Calculated properties

| Formula | Space group | Functional | G [GPa] | Young's modulus E [GPa] |
|---|---|---|---|---|
| BeNi4Mn2Ba2SiAs4 | I4/mmm, No. 139 | r²SCAN | 37 | 95 |
| iron mononitride (FeN) | P4_2/mmc, No. 131 | r²SCAN | 52 | 143 |
| VCrO3 | R-3, No. 148 | r2SCAN+U | 109 | 281 |
| AlCo2Mn5 | Pmn2_1, No. 31 | r²SCAN | 75 | 183 |
| LiFe(SO4)F | P-1 | r2SCAN+U | 32 | 84 |
| AlBe7La8Ge4Si4 | P6_3mc, No. 186 | r²SCAN | 67.6 | 159 |
| Fe3NiO5F | P2_1, No. 4 | r2SCAN+U | 78 | 206 |
| Bi3SbTe6 | P2_1/m, No. 11 | r2SCAN+rVV10 | 8 | 22 |
| antiperovskite CuCo3N | - | r²SCAN | 100 | 261 |
| RuFeMn2O6 | R3, No. 146 | r2SCAN+U | 65 | 171 |
| Th2C2Sb | C2/c, No. 15 | r²SCAN | 44 | 113 |
| FeRbSe2 | C2/c, No. 15 | r²SCAN | 12 | 30 |
| Mo2Cu3O9 | P-1, No. 2 | r2SCAN+U | 26 | 65 |
| α-Fe2O5P | - | r2SCAN+U | 52 | 138 |
| In2FeMnO6 | R3m, No. 160 | r2SCAN+U | 67 | 178 |
| WSrBa2O6 | Fm-3m, No. 225 | r²SCAN | 46 | 121 |